DFT results

With DFT-r2SCAN, we obtain for the amorphous BeO/GaN interface (remark: a learned potential made the glass) an insulator density of 2.383 g/cm³ and an ε∞ of the gate dielectric of 2.650.
With DFT-r2SCAN, we obtain for the amorphous Al2Ti2O7/Si interface (remark: a learned potential made the glass; this method failed its lab check) an insulator density of 3.139 g/cm³ and an ε∞ of the gate dielectric of 3.646.
Calculations on the amorphous SixHf1−xO2 (x = 0.6)/InGaAs2 interface with DFT-r2SCAN (remark: a learned potential made the glass; this method failed its lab check) yield an insulator density of 4.301 g/cm³ and an ε∞ of the gate dielectric of 2.578.
Calculations on amorphous Y0.6Ga0.4O1.5 on Si with DFT-r2SCAN (remark: a learned potential made the glass; this method failed its lab check) yield an insulator density of 5.062 g/cm³ and an ε∞ of the gate dielectric of 3.655.
With DFT-r2SCAN, we obtain for the amorphous Ta0.7Zr0.3O2.35/Ge interface (remark: a learned potential made the glass; this method failed its lab check) an insulator density of 6.533 g/cm³ and an ε∞ of the gate dielectric of 4.086.
With DFT-r2SCAN, we obtain for amorphous Hf0.9Mg0.1O1.9 on 4H-SiC (remark: a learned potential made the glass) an insulator density of 8.674 g/cm³ and an ε∞ of the gate dielectric of 4.077.
With DFT-r2SCAN, we obtain for the amorphous Ti0.6Al0.4O1.8/SiGe interface (remark: a learned potential made the glass; this method failed its lab check) an insulator density of 3.137 g/cm³ and an ε∞ of the gate dielectric of 3.793.
Calculations on amorphous Al0.7Zr0.3O1.2N0.3 on 4H-SiC with DFT-r2SCAN (remark: a learned potential made the glass) yield an insulator density of 3.787 g/cm³ and an ε∞ of the gate dielectric of 3.675.
Calculations on amorphous Hf0.6Sr0.4O1.6 on 4H-SiC with DFT-r2SCAN (remark: a learned potential made the glass) yield an insulator density of 6.787 g/cm³ and an ε∞ of the gate dielectric of 3.455.
Calculations on the amorphous Be0.8Ta0.2O1.11N0.12/Ge interface with DFT-r2SCAN (remark: a learned potential made the glass; this method failed its lab check) yield an insulator density of 4.540 g/cm³ and an ε∞ of the gate dielectric of 3.350.
With DFT-r2SCAN, we obtain for the amorphous Mg0.9Ge0.1O0.67N0.29/Si interface (remark: a learned potential made the glass; this method failed its lab check) an insulator density of 3.071 g/cm³ and an ε∞ of the gate dielectric of 3.488.
Calculations on amorphous Ta0.6Al0.4O2.1 on GaN with DFT-r2SCAN (remark: a learned potential made the glass) yield an insulator density of 5.587 g/cm³ and an ε∞ of the gate dielectric of 3.299.
Calculations on the amorphous Mg0.6P0.4O1.6/GaN interface with DFT-r2SCAN (remark: a learned potential made the glass) yield an insulator density of 2.549 g/cm³ and an ε∞ of the gate dielectric of 2.292.
With DFT-r2SCAN, we obtain for the amorphous Zn0.6Si0.4O1.4/GaN interface (remark: a learned potential made the glass) an insulator density of 3.671 g/cm³ and an ε∞ of the gate dielectric of 2.754.
With DFT-r2SCAN, we obtain for amorphous Ta0.9La0.1O1.46N0.63 on GaN (remark: a learned potential made the glass) an insulator density of 7.737 g/cm³ and an ε∞ of the gate dielectric of 5.120.
Calculations on amorphous Si0.9Sc0.1O1.95 on monolayer WS2 with DFT-r2SCAN (remark: a learned potential made the glass; this method failed its lab check) yield an insulator density of 2.341 g/cm³ and an ε∞ of the gate dielectric of 2.259.